Computed values

SevenNet-0+D3(BJ) (machine-learned potential) run on Sc2GaN3 [#71], (010) facet, film thickness 4.5 Å finished: E_surf = 1.4 J m⁻²
GGA-PBEsol run on FeO [#131], (101) facet, film thickness 7.3 Å (remark: not the ground state; doubtful) finished: E_surf = 0.9 J m⁻²
PW91 run on ε-Cu3Sb, (100) facet, film thickness 4.3 Å (remark: doubtful: it includes the strain energy of another functional's geometry) finished: E_surf = 1.0 J m⁻²
WC run on Ti [Fm-3m], (001) surface, 6.2 Å film (remark: doubtful: it includes the strain energy of another functional's geometry) finished: E_surf = 1.8 J m⁻² [experiment: Ti (phase not stated): mean surface energy 1.7 J/m² (high temperature, printed temperature unit doubtful)]